Simulation summary

Within r2SCAN + spin-orbit coupling, monoclinic Sn(SO4)2·2H2O [P2_1/c, No. 14] is found to have a r²SCAN bandgap including SOC of 4.57 eV. monoclinic Ag3ZnSn [P2_1/m, No. 11] was studied in r2SCAN (remark: metallic, and in good metals electrons carry most of the heat), where its K/μ equals 3.33, its longitudinal speed of sound equals 3.58 km/s, its speed of sound (transverse waves) equals 1.66 km/s, its mean acoustic wave velocity equals 1.87 km/s, its Debye temperature T_D equals 209 K and its minimum phonon thermal conductivity equals 0.54 W/mK. Within r2SCAN+rVV10, PbN2I2 [C2/m] is found to have a volume of 35.5 Å³/atom. rhombohedral Mg4Au2In [R-3m, No. 166] was studied in r2SCAN, where its free-carrier plasma frequency equals 6.52 eV, its root-mean-square Fermi velocity equals 10.1 ×10⁵ m/s, its bulk resistivity × electron mean free path equals 12.3 ×10⁻¹⁶ Ω m², its lowest Drude plasma frequency equals 5.73 eV, its maximum Drude plasma frequency equals 6.89 eV and its resistivity × MFP along the best axis equals 11.2 ×10⁻¹⁶ Ω m².